According to PBE0@PBE, a film with its surfaces parallel to the (0001) planes of SiO₂ (silicon(IV) oxide) (about 7 Å thick, with S for the outermost O) has a calculated E_gap of 4.85 eV.
According to HSE06@PBE, a (010) slab of orthorhombic aluminum gallium arsenide Al₂GaAs₃ (space group No. 44) (12.2 Å film) has an electron affinity (EA) of 3.86 eV.
At the PBE level, trigonal hafnium zirconium nitride HfZrN₂ (space group No. 156) shows a formation energy from the elements of -1.76 eV atom⁻¹.
According to PBEsol, a neutral boron interstitial in monoclinic zirconium aluminum carbide Zr₅Al₂C₃ (space group No. 12) (30-atom cell) has a largest displacement of a host atom of 0.224 angstrom.